We ran GFN1-xTB (tight binding) on NbMo3S4Se4 (P3m1) (+3% biaxial strain in the (0001) plane) (remark: doubtful: it relaxed to a cell whose proportions differ from the given one's by over 8%) and found that its volume per atom is 19 Å^3/atom.
We ran DFT-PBEsol on Ta5NbC6 (Pmmm) (under biaxial strain of -0.75% in the (001) plane) and found that its calculated electronic band gap is 0.0 eV.
When Sn3GeO4 (Cm) is calculated with B3LYP, the calculated electronic band gap is 2.7 eV.
When LiVF3 (R-3) (under biaxial strain of -0.5% in the (0001) plane) is calculated with DFT-PBEsol, the largest single-site spin moment (m_max) is 2.262 μB, the energy relative to the unstrained structure is 0.305 meV per atom and the ⟨σ∥⟩ (tension positive) is -0.409 GPa.
We ran DFT-PBE on In4S3Se3 (R32) (-2.4% biaxial strain in the (10-10) plane) and found that its lowest zone-center optical phonon frequency (negative if imaginary) is 47.22 cm-1.
We ran DFT-PBEsol on La2AuGe3Si3 (Amm2) (under 1 GPa pressure) and found that its volume per atom is 21 Å^3/atom.
When monoclinic Cd3TeO6 (under biaxial strain of +1.5% in the (010) plane) is calculated with DFT-PBEsol, the largest O–ligand distance in the first coordination shell is 1.972 Å and the ε⊥ (normal to the (010) plane) is -1.348 %.
We ran PBE+D3(BJ) on SnNbSe2Te2 (P3m1) and found that its density of electronic states g(E) within roughly 0.2 eV on either side of the Fermi level is 0.756 states/eV per atom.